First-principles data

DFT-r2SCAN predicts that rock-salt SnP has an electronic DOS in a window of about ±0.4 eV centered on the Fermi energy of 0.332 states/eV per atom, a VRH shear modulus G of 40.25 GPa, an E_Hill of 103.8 GPa, an elastic stiffness coefficient c11 of 165.8 GPa, an elastic stiffness coefficient c12 of 40.23 GPa and an elastic stiffness coefficient c44 of 29.65 GPa.